compound  case  functional  remark  removal energy (at the easiest site found, with any ligands taken from the surface) [eV]
Si0.5Ge0.5(100), with OH on each dimer's Si and H on its Ge, on alternate sides of the row, after replacing 0.8 OH per nm² by Cl  removal of one surface atom as GeCl(g), A = 1.23 nm² per surface cell  r2SCAN+rVV10  not checked against measurements; an upper bound; one random arrangement of the alloy  5.45
aluminum (110) surface, bare before adsorption, with 4.4 × 10¹⁴ O atoms/cm² adsorbed  removal of one surface atom as AlO(g), A = 0.90 nm² per surface cell  RPBE//r2SCAN+rVV10  not checked against measurements; a rebuilt layer, which a real surface needn't reach; an upper bound  5.15